Simulation summary

3C-SiC [F-43m], O on C's site next to a vacancy of Si, in its lowest form at each charge by r2SCAN (remark: the spin is unsure; one charge would lose its carrier to a band; not checked against measurements) => (-/0) charge transition level above the VBM 1.81 eV, pressure coefficient of the (0/-1) transition level relative to the valence band maximum 2 meV/GPa, pressure dependence of the (0/-1) level depth below EC, d(EC − ET)/dP -5 meV/GPa
gaseous TaCl2Br, name: bromodichlorotantalum by binary-encounter-Bethe (BEB) theory on G0W0 levels//ωB97X-D3(BJ) (remark: not checked against measurements; a ground state's spin is unsure) => maximum total ionisation cross section by electron impact 16.2 Å², electron ionization (EI) cross-section peak energy 64 eV